compound	system	functional	remark	log10 of the Eyring rate per bond in s⁻¹ (80 °C, in pure water)	log10 of the Eyring rate per bond in s⁻¹ (160 °C, in pure water)
splitting of the Si–Br bond in Si(SiH$_{3}$)$_{3}$–Br (a cluster mimicking Si after halogen-based etching) by molecular water under aqueous conditions	no explicit water beyond the model, etchant concentration 1 mol·L⁻¹, direct mechanism, no adduct formed	ωB97M-V/C-PCM//B3LYP-D4	this method missed its lab check; the change with temperature is unreliable; rough, as its top isn't a saddle	-1.7	0.3